DFT results

(001)-oriented Cu₂Zn surface (space group Cmcm), 7.4 Å thick
functional: revPBE+D3(BJ)
remark: doubtful
N(E) within ~0.2 eV of EF: 0.295 states/eV per atom

(111)-oriented face-centered cubic platinum surface, 20.5 Å thick
functional: PBE
N(E) within ~0.2 eV of EF: 1.839 states/eV per atom